First-principles data

Q: What does RPBE//rev-vdW-DF2 give for H-H bond scission in adsorbed H₂ to give 2 H* on Mo(110) precovered by 6.2 Br nm⁻² (A = 1.12 nm²) (remark: not checked against measurements)?
A: The ΔE_rxn (species adsorbed separately) is -0.89 eV.

Q: What does rev-vdW-DF2 give for the elementary step CH₃N* + * → CH₂N* + H* on Ru(10-15) (remark: not checked against measurements)?
A: The ΔE_rxn (species adsorbed separately) is -0.24 eV.